DFT results

* monoclinic IGZO (InGaZnO₄) [P2/m], complex of a Zn antisite on the Ga site and a Ga-site vacancy, cation-ordered structure, total magnetic moment 1 μB for q = -1 and 0 μB for q = -2: DD-r²SCAN (remark: one charge is never the lowest (negative U); the spin is unsure; the pair isn't bound at some charges; one vibration describes it poorly; from an extrapolated curve; such barriers missed their lab check, and real ones can be far lower) classical thermal barrier for hole capture from the 1D configuration-coordinate model, starting charge state -2 0.36 eV